Formula	System	Method	Remark	Fermi-level-independent charge state in the band gap of amorphous InGaZnO$_4$ [e]
O vacancy in the vicinity of the a-InGaZnO$_4$/a-SiO$_2$ interface	d$_{int}$ = 3.3 Å (in a-InGaZnO$_4$, from interface #1)	r2SCAN	one site in one model; shallow levels aren't counted; includes a wider rearrangement of the stack; a lower structure may be missing	2